Task: estimate the r2SCAN result for Ar at a vacancy trap on the Si sublattice of cubic cobalt disilicide (CoSi$_{2}$) [Fm$\bar{3}$m, No. 225] (Ar coordinated by 4 Co and 6 Si).
Answer: lowest of the three local vibrational mode energies of Ar (host atoms fixed) 24 meV, Ar vibrational energy ħω (middle of three modes, frozen host lattice) 24 meV and highest vibrational mode energy ħω of Ar (host atoms fixed) 24 meV

Task: estimate the r2SCAN result for $\mathrm{Ar_{i}}$ in cubic palladium (Pd) [Fm$\bar{3}$m, No. 225] (metastable kick-out configuration, Ar on an Pd site with that Pd pushed out, coordinated by 13 Pd, Pd relaxed off-lattice, 0.06 Å from nearest ideal Pd site) (remark: run without spin, though r2SCAN would give the crystal moments).
Answer: lowest of the three local vibrational mode energies of Ar (host atoms fixed) 22 meV, Ar vibrational energy ħω (middle of three modes, frozen host lattice) 22 meV and highest vibrational mode energy ħω of Ar (host atoms fixed) 23 meV